FeRu5B12 in #189
functional: DFT-PBEsol
shear elastic modulus: 190 GPa
Young's modulus: 473 GPa

(21-1)-oriented MoTc4Si3 surface in #12
functional: DFT (r2SCAN)
work function φ: 4.5 eV

Zn3SnGeTe5 in #160
functional: r²SCAN+rVV10
ρ: 5.86 g/cm³
signed distance to the hull of all other phases (positive above): 38 meV/atom
E_coh per atom: 2.84 eV per atom

ordered Ga0.5Al0.5SiAs in #186
functional: r²SCAN+rVV10
electron effective mass in the lightest direction: 0.28 m_e
largest principal value of the conduction-band effective mass tensor: 0.87 m_e
energy of the next band above the CBM at the same k-point, relative to the CBM: 0.18 eV
minimum energy separation to the next conduction band for states near the CBM: 0.00 eV
magnitude of the exchange splitting of the conduction band edge: 0.00 eV
lowest hole effective mass in any crystal direction: 0.52 m_e

Au4Sb3 in #166
functional: rev-vdW-DF2
formation energy per atom: 0.0 eV per atom

TiGe3O8 in Pmmm
functional: hybrid DFT (HSE06)
formation energy per atom: -2.1 eV per atom

ThZr3O8 in #111
functional: DFT (r2SCAN)
ρ: 7.13 g/cm³
signed distance to the hull of all other phases (positive above): 74 meV/atom
E_coh per atom: 7.59 eV per atom

ordered Li2HfW0.125Mo0.875O6 in #1
functional: Meep, on r²SCAN+U with the gap of HSE06
WGP extinction ratio at 248 nm: 8.3 dB
248 nm transmittance as a wire-grid polarizer: 74 %